HSE06 on r2SCAN geometries run on non-crystalline In–Ga–Zn oxide with [In]:[Ga]:[Zn] = 4:1:1, O atom (bonded to 1 In and 2 Zn; 3.13 Å from the defect) at an O vacancy holding one H (charge -1; as H on metal; the missing O was bonded to 2 In, 1 Ga and 1 Zn; nearest metals In at 1.7 Å, Ga at 1.8 Å, Zn at 2.3 Å, In at 2.5 Å and Zn at 3.8 Å) (remark: such values missed their lab check; a learned potential made the glass; metals trap two of the electrons, and in HSE06 such forms are almost never as stable as charge +1) finished: nuclear quadrupole coupling constant C_Q of ¹⁷O = 5.38 MHz
r2SCAN meta-GGA run on non-crystalline In–Ga–Zn oxide with [In]:[Ga]:[Zn] = 1:2:1, O atom (bonded to 1 In and 2 Ga at 1.85 to 2.10 Å), quenched sample no. 6, free of defects (remark: such values missed their lab check; a learned potential made the glass) finished: nuclear quadrupole coupling constant C_Q of ¹⁷O = 6.94 MHz, asymmetry parameter η of the electric field gradient tensor = 0.06
r2SCAN meta-GGA run on non-crystalline In–Ga–Zn oxide with [In]:[Ga]:[Zn] = 1:4:1, O atom (bonded to 1 In, 1 Ga and 1 Zn at 1.82 to 2.08 Å), quenched sample no. 8, free of defects (remark: such values missed their lab check; a learned potential made the glass) finished: nuclear quadrupole coupling constant C_Q of ¹⁷O = 4.83 MHz, asymmetry parameter η of the electric field gradient tensor = 0.43
r2SCAN meta-GGA run on non-crystalline In–Ga–Zn oxide with [In]:[Ga]:[Zn] = 1:1:2, O atom (bonded to 1 In, 1 Ga and 2 Zn; to 1 In, 1 Ga and 1 Zn without the defect; 2.58 Å from the defect) at an O vacancy holding two H (charge 0; as two H on metals; the missing O was bonded to 1 Ga and 2 Zn; nearest metals Ga at 1.9 Å, Zn at 1.9 Å, Zn at 2.1 Å, Zn at 3.1 Å and Ga at 3.3 Å) (remark: such values missed their lab check; a learned potential made the glass) finished: nuclear quadrupole coupling constant C_Q of ¹⁷O = 4.01 MHz, asymmetry parameter η of the electric field gradient tensor = 0.59
LAK on r2SCAN geometries run on amorphous In-Zn-O with In:Zn = 1:2, O atom (neighbours Zn at 1.93 Å (which has 4 O), Zn at 1.96 Å (4 O), In at 2.16 Å (6 O), Zn at 2.28 Å (5 O); 3.98 Å from the defect) at an O vacancy (charge 0; the missing O was bonded to 1 In and 3 Zn; nearest metals Zn at 1.5 Å, Zn at 1.7 Å, Zn at 1.8 Å, In at 2.8 Å and In at 2.9 Å) (remark: such values missed their lab check; a learned potential made the glass) finished: nuclear quadrupole coupling constant C_Q of ¹⁷O = 1.79 MHz, asymmetry parameter η of the electric field gradient tensor = 0.25
r2SCAN meta-GGA run on amorphous In-Ga oxide (In:Ga = 1:1), O atom (bonded to 2 In and 1 Ga; 3.36 Å from the defect) at an O vacancy (charge +2; the missing O was bonded to 3 In and 1 Ga; nearest metals In at 2.3 Å, Ga at 2.4 Å, In at 2.6 Å, In at 2.8 Å and In at 3.8 Å) (remark: such values missed their lab check; a learned potential made the glass) finished: nuclear quadrupole coupling constant C_Q of ¹⁷O = 3.30 MHz, asymmetry parameter η of the electric field gradient tensor = 0.72
r2SCAN meta-GGA run on amorphous Ga-Zn-O with Ga:Zn = 1:5, O atom (neighbours Zn at 1.97 Å (which has 3 O), Zn at 1.98 Å (4 O), Zn at 1.98 Å (3 O), Zn at 1.98 Å (4 O); 2.65 Å from the defect) at an O vacancy (charge 0; the missing O was bonded to 4 Zn; nearest metals Zn at 1.5 Å, Zn at 1.8 Å, Zn at 1.9 Å, Zn at 2.5 Å and Zn at 3.3 Å) (remark: such values missed their lab check; a learned potential made the glass) finished: nuclear quadrupole coupling constant C_Q of ¹⁷O = -3.72 MHz, asymmetry parameter η of the electric field gradient tensor = 0.72
LAK on r2SCAN geometries run on non-crystalline In–Ga–Zn oxide with [In]:[Ga]:[Zn] = 1:3:6, O atom (bonded to 2 Ga and 1 Zn; 3.72 Å from the defect) at interstitial H (charge +1; as a hydroxyl; nearest metals Zn at 2.3 Å, Zn at 2.4 Å, Zn at 2.5 Å, Ga at 2.8 Å and Zn at 2.8 Å) (remark: such values missed their lab check; a learned potential made the glass) finished: nuclear quadrupole coupling constant C_Q of ¹⁷O = 4.65 MHz
HSE06 on r2SCAN geometries run on amorphous In-Ga-O with In:Ga = 2:1, O atom (bonded to 3 In and 1 Ga; 3.21 Å from the defect) at interstitial H (charge -1; as H on metal; nearest metals In at 1.8 Å, In at 1.8 Å, Ga at 3.0 Å, Ga at 3.1 Å and In at 3.3 Å) (remark: such values missed their lab check; a learned potential made the glass; usually not the lowest form at this charge; the sign means little, as η is near 1) finished: nuclear quadrupole coupling constant C_Q of ¹⁷O = 2.62 MHz
r2SCAN meta-GGA run on amorphous In-Ga oxide (In:Ga = 1:2), O atom (bonded to 2 In and 1 Ga at 1.99 to 2.14 Å), defect-free, quenched sample 3 (remark: such values missed their lab check; a learned potential made the glass) finished: nuclear quadrupole coupling constant C_Q of ¹⁷O = 6.01 MHz, asymmetry parameter η of the electric field gradient tensor = 0.72
HSE06 on r2SCAN geometries run on amorphous In-Zn-O with In:Zn = 5:1, O atom (bonded to 3 In; 3.52 Å from the defect) at an O vacancy holding one H (charge +1; as H on metal; the missing O was bonded to 3 In; nearest metals In at 2.0 Å, In at 2.0 Å, In at 2.2 Å, Zn at 3.3 Å and In at 3.6 Å) (remark: such values missed their lab check; a learned potential made the glass) finished: nuclear quadrupole coupling constant C_Q of ¹⁷O = 3.68 MHz
LAK on r2SCAN geometries run on amorphous In-Ga-O with In:Ga = 1:5, O atom (bonded to 1 In and 2 Ga; 3.66 Å from the defect) at an O vacancy (charge 0; the missing O was bonded to 1 In and 2 Ga; nearest metals Ga at 1.5 Å, Ga at 1.7 Å, In at 2.2 Å, Ga at 3.5 Å and Ga at 3.6 Å) (remark: such values missed their lab check; a learned potential made the glass) finished: nuclear quadrupole coupling constant C_Q of ¹⁷O = 5.66 MHz
r2SCAN meta-GGA run on amorphous In-Zn oxide (In:Zn = 1:1), O atom (bonded to 3 In and 1 Zn; 3.80 Å from the defect) at interstitial H (charge -1; as H on metal; nearest metals In at 1.9 Å, Zn at 2.0 Å, In at 2.2 Å, In at 3.0 Å and In at 3.4 Å) (remark: such values missed their lab check; a learned potential made the glass; usually not the lowest form at this charge; includes a lasting rearrangement of the glass) finished: nuclear quadrupole coupling constant C_Q of ¹⁷O = 1.96 MHz, asymmetry parameter η of the electric field gradient tensor = 0.85
HSE06 on r2SCAN geometries run on amorphous In-Zn-O with In:Zn = 2:1, O atom (bonded to 4 In; 3.54 Å from the defect) at an O vacancy (charge 0; the missing O was bonded to 4 In; nearest metals In at 1.7 Å, In at 2.4 Å, In at 2.5 Å, In at 2.8 Å and Zn at 3.7 Å) (remark: such values missed their lab check; a learned potential made the glass; includes a lasting rearrangement of the glass) finished: nuclear quadrupole coupling constant C_Q of ¹⁷O = -2.69 MHz
r2SCAN meta-GGA run on amorphous In-Ga-Zn oxide (In:Ga:Zn = 2:1:2), O atom (bonded to 2 Ga and 2 Zn; to 2 Ga and 1 Zn without the defect; 3.16 Å from the defect) at an O vacancy holding one H (charge -1; as H on metal; the missing O was bonded to 2 In and 2 Zn; nearest metals In at 2.0 Å, Zn at 2.0 Å, In at 2.1 Å, Zn at 2.3 Å and Ga at 3.4 Å) (remark: such values missed their lab check; a learned potential made the glass; it may ionize in a larger cell; metals trap two of the electrons, and in HSE06 such forms are almost never as stable as charge +1) finished: nuclear quadrupole coupling constant C_Q of ¹⁷O = 3.63 MHz, asymmetry parameter η of the electric field gradient tensor = 0.57
r2SCAN meta-GGA run on amorphous In-Ga-Zn oxide (In:Ga:Zn = 5:1:3), O atom (bonded to 2 In and 2 Zn; 2.80 Å from the defect) at an O vacancy (charge +2; the missing O was bonded to 2 In and 2 Zn; nearest metals In at 2.1 Å, Zn at 2.4 Å, In at 2.6 Å, Zn at 2.8 Å and Zn at 2.8 Å) (remark: such values missed their lab check; a learned potential made the glass; includes a lasting rearrangement of the glass) finished: nuclear quadrupole coupling constant C_Q of ¹⁷O = 2.19 MHz, asymmetry parameter η of the electric field gradient tensor = 0.79